With LDA, we obtain for a neutral Al vacancy defect (VAl) (site 3 of 3) in GaAl4B3P8 (Cm, No. 8) (32 atoms per supercell) (remark: doubtful: the cell, or its vacuum, may be too small for this result) a theoretical widest DOS gap near the Fermi level EF of 0.556 eV and a theoretical electronic gap between occupied and empty levels of 0.000 eV. Calculations on neutral H at an interstitial site (H_i) in Ga5AlAs2Sb4 (Pmm2, No. 25) (24 atoms per supercell) with HSE yield a theoretical widest DOS gap near the Fermi level EF of 0.568 eV and a theoretical electronic gap between occupied and empty levels of 0.000 eV.